Simulation summary

We ran transition-state theory on ωB97M(2)//PBE0-D3(BJ) on the gas-phase reaction GeH3(OtBu) → GeH2 + tBuOH (remark: not checked against measurements) and found that its log10 of the high-pressure-limit unimolecular rate constant k∞ in s⁻¹ at 200 °C is -12.8, its log10 of the high-pressure-limit unimolecular rate constant k∞ in s⁻¹ at 300 °C is -8.2 and its log10 of the high-pressure-limit unimolecular rate constant k∞ in s⁻¹ at 400 °C is -5.0.
We ran transition-state theory on ωB97M-V//PBE0-D3(BJ) on the gas-phase reaction SnCl3(NHMe) → SnHCl3 + HN=CH2 (remark: not checked against measurements) and found that its log10 of the high-pressure-limit unimolecular rate constant k∞ in s⁻¹ at 200 °C is -15.8, its log10 of the high-pressure-limit unimolecular rate constant k∞ in s⁻¹ at 300 °C is -10.8 and its log10 of the high-pressure-limit unimolecular rate constant k∞ in s⁻¹ at 400 °C is -7.2.
We ran transition-state theory on PBE0-D3(BJ) on the gas-phase reaction SiHMe(OEt)2 → Si(OEt)2 + CH4 (remark: not checked against measurements) and found that its log10 of the high-pressure-limit unimolecular rate constant k∞ in s⁻¹ at 200 °C is -24.8, its log10 of the high-pressure-limit unimolecular rate constant k∞ in s⁻¹ at 300 °C is -18.2 and its log10 of the high-pressure-limit unimolecular rate constant k∞ in s⁻¹ at 400 °C is -13.4.
When the gas-phase reaction SeHEt → SeH2 + C2H4 is calculated with transition-state theory on CCSD(T)//PBE0-D3(BJ) (remark: not checked against measurements), the log10 of the high-pressure-limit unimolecular rate constant k∞ in s⁻¹ at 200 °C is -15.0, the log10 of the high-pressure-limit unimolecular rate constant k∞ in s⁻¹ at 300 °C is -10.1 and the log10 of the high-pressure-limit unimolecular rate constant k∞ in s⁻¹ at 400 °C is -6.6.
When the gas-phase reaction SnH3(vinyl) → SnH4 + C2H2 is calculated with transition-state theory on ωB97M-V//PBE0-D3(BJ) (remark: not checked against measurements), the log10 of the high-pressure-limit unimolecular rate constant k∞ in s⁻¹ at 200 °C is -25.1, the log10 of the high-pressure-limit unimolecular rate constant k∞ in s⁻¹ at 300 °C is -18.3 and the log10 of the high-pressure-limit unimolecular rate constant k∞ in s⁻¹ at 400 °C is -13.4.
We ran transition-state theory on ωB97M-V//PBE0-D3(BJ) on the gas-phase reaction GeCl3(NiPr2) → GeCl3(NHiPr) + propene (remark: not checked against measurements) and found that its log10 of the high-pressure-limit unimolecular rate constant k∞ in s⁻¹ at 200 °C is -17.5, its log10 of the high-pressure-limit unimolecular rate constant k∞ in s⁻¹ at 300 °C is -12.1 and its log10 of the high-pressure-limit unimolecular rate constant k∞ in s⁻¹ at 400 °C is -8.2.
We ran transition-state theory on r2SCAN-D4//PBE0-D3(BJ) on the gas-phase reaction SiH3Br → SiH2 + HBr (remark: not checked against measurements; the saddle lies below the separated products) and found that its log10 of the high-pressure-limit unimolecular rate constant k∞ in s⁻¹ at 200 °C is -19.0, its log10 of the high-pressure-limit unimolecular rate constant k∞ in s⁻¹ at 300 °C is -12.7 and its log10 of the high-pressure-limit unimolecular rate constant k∞ in s⁻¹ at 400 °C is -8.6.
When the gas-phase reaction MoEt5 → MoHEt4 + C2H4 is calculated with transition-state theory on PBE0-D3(BJ) (remark: not checked against measurements), the log10 of the high-pressure-limit unimolecular rate constant k∞ in s⁻¹ at 200 °C is 0.9, the log10 of the high-pressure-limit unimolecular rate constant k∞ in s⁻¹ at 300 °C is 3.0 and the log10 of the high-pressure-limit unimolecular rate constant k∞ in s⁻¹ at 400 °C is 4.6.
We ran transition-state theory on PBE0-D3(BJ) on the gas-phase reaction Zr(NMe2)3(OEt) → ZrH(NMe2)3 + MeCHO (remark: not checked against measurements; the saddle lies below the separated products) and found that its log10 of the high-pressure-limit unimolecular rate constant k∞ in s⁻¹ at 200 °C is -11.1, its log10 of the high-pressure-limit unimolecular rate constant k∞ in s⁻¹ at 300 °C is -6.9 and its log10 of the high-pressure-limit unimolecular rate constant k∞ in s⁻¹ at 400 °C is -3.9.
When the gas-phase reaction Si(nPr)(OMe)3 → SiH(nPr)(OMe)2 + HCHO is calculated with transition-state theory on CCSD(T)//PBE0-D3(BJ) (remark: not checked against measurements), the log10 of the high-pressure-limit unimolecular rate constant k∞ in s⁻¹ at 200 °C is -22.3, the log10 of the high-pressure-limit unimolecular rate constant k∞ in s⁻¹ at 300 °C is -16.1 and the log10 of the high-pressure-limit unimolecular rate constant k∞ in s⁻¹ at 400 °C is -11.8.